| crystal | symmetry | system | theory | remark | result | measured |
|---|---|---|---|---|---|---|
| SnPbSi₆C₄Ge₄ | #38 | - | DFT-r2SCAN | - | density of states within about 0.4 eV of the Fermi energy 0.228 states/eV per atom | - |
| Nb₇C₂N₅ | #71 | (010) biaxial strain, ε = +1% | DFT-PBEsol | - | density of states within about 0.4 eV of the Fermi energy 0.431 states/eV per atom; E_strained − E_unstrained 4.235 meV per atom; half-trace of the in-plane stress tensor (compression negative) 6.443 GPa | - |
| WNb10 | C2/m | on the lattice of WMo10 | DFT-r2SCAN | - | density of states within about 0.4 eV of the Fermi energy 1.077 states/eV per atom | - |
| ZrRuFeSn | #131 | - | BLYP | - | density of states within about 0.4 eV of the Fermi energy 0.388 states/eV per atom | - |
| Mo₂Pt₂S₅Te₃ | #156 | - | HSE06+D3(BJ) | - | density of states within about 0.4 eV of the Fermi energy 0.298 states/eV per atom | - |
| Co₈Pt₃ | #12 | - | DFT-r2SCAN | - | density of states within about 0.4 eV of the Fermi energy 0.845 states/eV per atom; near-EF spin polarization -71.09 %; largest local magnetic moment (spin contribution) 1.991 μ_B | - |
| Pb₂Bi₂S₇ | #74 | - | DFT-PBEsol | doubtful | density of states within about 0.4 eV of the Fermi energy 0.262 states/eV per atom | - |
| Fe4Co8Ga3Si | Pm-3m | - | MS1 | - | density of states within about 0.4 eV of the Fermi energy 0.273 states/eV per atom; near-EF spin polarization 52.60 %; largest local magnetic moment (spin contribution) 2.893 μ_B | - |
| LaAg₂AlPb | #123 | - | N12 | - | density of states within about 0.4 eV of the Fermi energy 0.561 states/eV per atom | - |
| MnPd₂ | #69 | - | DFT-PBEsol | - | density of states within about 0.4 eV of the Fermi energy 0.594 states/eV per atom; largest local magnetic moment (spin contribution) 3.617 μ_B | MnPd2 (orthorhombic, Pnma): ordered moment 4 μB (powder, for Mn, sample with 32 at% Mn, neutron diffraction) |
| Pb3Cd3S2Te4 | P4mm | - | LDA (VWN) | - | density of states within about 0.4 eV of the Fermi energy 0.277 states/eV per atom | - |
| Ru₃CuPtNi₇ | #47 | at the lattice parameters of Fe₃CuPtNi₇ | DFT-PBEsol | - | density of states within about 0.4 eV of the Fermi energy 1.594 states/eV per atom | - |
| Zr₃TaMo₈ | #160 | - | DFT-PBEsol | - | density of states within about 0.4 eV of the Fermi energy 0.662 states/eV per atom | - |
| CrBi4Te7 | C2/m | +1.6% biaxial strain in the (010) plane | DFT-r2SCAN | - | density of states within about 0.4 eV of the Fermi energy 0.171 states/eV per atom; near-EF spin polarization 85.27 %; largest local magnetic moment (spin contribution) 3.847 μ_B; E_strained − E_unstrained 2.421 meV per atom; half-trace of the in-plane stress tensor (compression negative) 0.679 GPa | - |
| CuRhAl₁₂ | #148 | - | TM | - | density of states within about 0.4 eV of the Fermi energy 0.367 states/eV per atom | - |
| SiCoGe | #62 | -1% uniaxial deformation along [010] | DFT-r2SCAN | - | density of states within about 0.4 eV of the Fermi energy 0.557 states/eV per atom; E_strained − E_unstrained 0.762 meV per atom; applied uniaxial stress (σ > 0 for tension) -1.706 GPa | - |